Simulation summary

- beta-gallium oxide in C2/m, No. 12, Ca–vacancy complex (Ca_{Ga}–Va_{Ga}), charge -1, spin 1/2, on the Ga site with 4 O at a mean 1.84 Å and the Ga site with 6 O at a mean 2.00 Å, about C1 symmetry, nucleus: O with 3 Ga at 1.83 to 1.95 Å, 2.56 Å from the atom with the most spin: DD-PBE0 on HSE06 geometries isotropic ¹⁷O hyperfine coupling a -4.20 MHz, axial ¹⁷O hyperfine coupling b (A∥ = a + 2b) -2.27 MHz, quadrupole coupling eQVzz/h of ¹⁷O 6.98 MHz, net spin on the atom (in its Voronoi cell) 0.011 electrons
- α-alumina in R-3c, No. 167, substitutional Ru on the Al site (Ru_{Al}), charge +1, spin 1, about C1 symmetry, nucleus: O with 3 Al at 1.88 to 2.05 Å and 1 Ru at 1.99 Å, 1.99 Å from the atom with the most spin: PBEsol on HSE06 geometries isotropic ¹⁷O hyperfine coupling a -1.15 MHz, axial ¹⁷O hyperfine coupling b (A∥ = a + 2b) -3.88 MHz, quadrupole coupling eQVzz/h of ¹⁷O 3.32 MHz, net spin on the atom (in its Voronoi cell) 0.041 electrons
- monoclinic zirconia in P2_1/c, No. 14, Cl–O complex (Cl_{O}–O_{i}), charge -2, spin 1/2, on the O site with 3 Zr at a mean 2.09 Å, about C1 symmetry, nucleus: O with 4 Zr at 2.12 to 2.28 Å, 2.12 Å from the atom with the most spin: r2SCAN on HSE06 geometries (remark: in a test radical the isotropic part was over 25% off the all-electron value) isotropic ¹⁷O hyperfine coupling a -2.96 MHz, axial ¹⁷O hyperfine coupling b (A∥ = a + 2b) -5.85 MHz
- anatase titanium dioxide, Al–F complex (Al_{Ti}–F_{O}), charge +1, spin 1/2, about C1 symmetry, nucleus: O with 1 Al at 1.84 Å and 2 Ti at 1.90 to 1.98 Å, 2.65 Å from the atom with the most spin: hybrid DFT (HSE06) (remark: a lower, rearranged state exists) isotropic ¹⁷O hyperfine coupling a -9.08 MHz, axial ¹⁷O hyperfine coupling b (A∥ = a + 2b) -6.56 MHz, quadrupole coupling eQVzz/h of ¹⁷O -1.18 MHz, field-gradient asymmetry η 0.41, net spin on the atom (in its Voronoi cell) 0.036 electrons, net s spin on the atom (in its PAW sphere) 0.001 electrons
- monoclinic hafnium oxide in P2_1/c, No. 14, C–In complex (C_{O}–In_{Hf}), charge 0, spin 1/2, on the O site with 3 Hf at a mean 2.08 Å, about C1 symmetry, nucleus: O with 3 Hf at 2.13 to 2.18 Å and 1 In at 2.42 Å, 2.87 Å from the atom with the most spin: r2SCAN on HSE06 geometries (remark: in a test radical the isotropic part was over 25% off the all-electron value) isotropic ¹⁷O hyperfine coupling a -6.39 MHz, axial ¹⁷O hyperfine coupling b (A∥ = a + 2b) -3.03 MHz
- zircon-type hafnium silicate, substitutional Cu on the Hf site (Cu_{Hf}), charge 0, spin 3/2, about Cs symmetry, nucleus: O with 1 Si at 1.63 Å, 1 Cu at 1.98 Å and 1 Hf at 2.27 Å, 1.98 Å from the atom with the most spin: hybrid DFT (HSE06) (remark: a lower, rearranged state exists; the ground state is unsure) isotropic ¹⁷O hyperfine coupling a -24.4 MHz, axial ¹⁷O hyperfine coupling b (A∥ = a + 2b) -6.88 MHz, quadrupole coupling eQVzz/h of ¹⁷O 4.89 MHz, field-gradient asymmetry η 0.82, net spin on the atom (in its Voronoi cell) 0.120 electrons, net s spin on the atom (in its PAW sphere) 0.009 electrons
- hexagonal La2O3 in P-3m1, Cr on La's site, charge -1, spin 2, about C1 symmetry, nucleus: O with 1 Cr at 2.11 Å and 5 La at 2.67 to 2.97 Å, 2.11 Å from the atom with the most spin: hybrid DFT (HSE06) isotropic ¹⁷O hyperfine coupling a 0.95 MHz, axial ¹⁷O hyperfine coupling b (A∥ = a + 2b) 1.35 MHz, quadrupole coupling eQVzz/h of ¹⁷O -1.93 MHz, field-gradient asymmetry η 0.07, net spin on the atom (in its Voronoi cell) 0.030 electrons, net s spin on the atom (in its PAW sphere) -0.001 electrons
- InGaZnO4 (IGZO) in P2/m, No. 10, substitutional Ir on the Ga site (Ir_{Ga}), Ga and Zn ordered in rows, charge 0, spin 1, about Cs symmetry, nucleus: O with 2 Zn at 1.96 Å, 1 Ga at 2.04 Å and 1 Ir at 2.10 Å, 2.1 Å from the atom with the most spin: DD-PBE0 on HSE06 geometries isotropic ¹⁷O hyperfine coupling a -47.1 MHz, axial ¹⁷O hyperfine coupling b (A∥ = a + 2b) -8.10 MHz, quadrupole coupling eQVzz/h of ¹⁷O -2.48 MHz, net spin on the atom (in its Voronoi cell) 0.200 electrons
- low quartz (silica), Hf–N complex (Hf_{Si}–N_{O}), charge +1, spin 1, about C1 symmetry, nucleus: O with 1 Si at 1.61 Å and 1 Hf at 1.91 Å, 2.78 Å from the atom with the most spin: PBEsol on HSE06 geometries isotropic ¹⁷O hyperfine coupling a -4.93 MHz, axial ¹⁷O hyperfine coupling b (A∥ = a + 2b) -2.55 MHz, quadrupole coupling eQVzz/h of ¹⁷O -2.38 MHz, net spin on the atom (in its Voronoi cell) 0.033 electrons
- rutile tin dioxide, Sb–Zn complex (Sb_{Sn}–Zn_{Sn}), charge +1, spin 1, about C1 symmetry, nucleus: O with 2 Sn at 2.14 to 2.16 Å and 1 Zn at 2.29 Å, with the most spin: r2SCAN on HSE06 geometries (remark: in a test radical the isotropic part was over 25% off the all-electron value) isotropic ¹⁷O hyperfine coupling a -48.9 MHz, axial ¹⁷O hyperfine coupling b (A∥ = a + 2b) -61.3 MHz
- MgO in Fm-3m, B on Mg's site next to Li on Mg's site, charge -1, spin 1/2, about Cs symmetry, nucleus: O with 5 Mg at 1.96 to 2.05 Å, 2.75 Å from the atom with the most spin: DD-PBE0 on HSE06 geometries isotropic ¹⁷O hyperfine coupling a -44.7 MHz, axial ¹⁷O hyperfine coupling b (A∥ = a + 2b) -4.86 MHz, quadrupole coupling eQVzz/h of ¹⁷O 1.63 MHz, net spin on the atom (in its Voronoi cell) 0.043 electrons
- alpha-quartz germanium dioxide, Hf–Si complex (Hf_{Ge}–Si_{Ge}), charge +1, spin 1/2, about C1 symmetry, nucleus: O with 1 Si at 1.69 Å and 1 Hf at 2.10 Å, with the most spin: PBEsol on HSE06 geometries (remark: HSE06, which gave the structure, may spread the hole too far) isotropic ¹⁷O hyperfine coupling a -15.4 MHz, axial ¹⁷O hyperfine coupling b (A∥ = a + 2b) -62.7 MHz, quadrupole coupling eQVzz/h of ¹⁷O -5.39 MHz, net spin on the atom (in its Voronoi cell) 0.424 electrons
- cubic yttrium oxide in Ia-3, No. 206, F–F complex (F_{O}–F_{O}), charge +1, spin 1/2, about C1 symmetry, nucleus: O with 4 Y at 2.22 to 2.33 Å, 4.23 Å from the atom with the most spin: PBEsol on HSE06 geometries (remark: this charge is never the stable one) isotropic ¹⁷O hyperfine coupling a -11.6 MHz, axial ¹⁷O hyperfine coupling b (A∥ = a + 2b) -1.68 MHz, quadrupole coupling eQVzz/h of ¹⁷O -0.61 MHz, net spin on the atom (in its Voronoi cell) 0.039 electrons
- ordered Hf0.5Zr0.5O2 in Pc, No. 7, substitutional Y on the Zr site (Y_{Zr}), polar orthorhombic phase, Hf and Zr in alternate (001) planes, charge 0, spin 1/2, about C1 symmetry, nucleus: O with 2 Hf at 2.05 to 2.28 Å and 1 Zr at 2.18 Å, 2.39 Å from the atom with the most spin: PBEsol on HSE06 geometries (remark: a lower, rearranged state exists) isotropic ¹⁷O hyperfine coupling a -20.7 MHz, axial ¹⁷O hyperfine coupling b (A∥ = a + 2b) -41.8 MHz, quadrupole coupling eQVzz/h of ¹⁷O -3.93 MHz, net spin on the atom (in its Voronoi cell) 0.271 electrons
- zircon-type ZrSiO4, La–La complex (La_{Zr}–La_{Zr}), charge -1, spin 1/2, about Cs symmetry, nucleus: O with 1 Si at 1.60 Å, 1 Zr at 2.14 Å and 1 La at 2.53 Å, 2.44 Å from the atom with the most spin: hybrid DFT (HSE06) isotropic ¹⁷O hyperfine coupling a -13.2 MHz, axial ¹⁷O hyperfine coupling b (A∥ = a + 2b) -31.9 MHz, quadrupole coupling eQVzz/h of ¹⁷O 4.03 MHz, field-gradient asymmetry η 0.79, net spin on the atom (in its Voronoi cell) 0.186 electrons, net s spin on the atom (in its PAW sphere) 0.003 electrons
- wurtzite ZnO in P63mc, Cu on Zn's site next to In on Zn's site, charge +1, spin 1/2, about C1 symmetry, nucleus: O with 1 Cu at 1.93 Å and 3 Zn at 1.98 to 1.99 Å, 1.93 Å from the atom with the most spin: DD-PBE0 on HSE06 geometries isotropic ¹⁷O hyperfine coupling a -36.8 MHz, axial ¹⁷O hyperfine coupling b (A∥ = a + 2b) -15.0 MHz, quadrupole coupling eQVzz/h of ¹⁷O -1.75 MHz, net spin on the atom (in its Voronoi cell) 0.083 electrons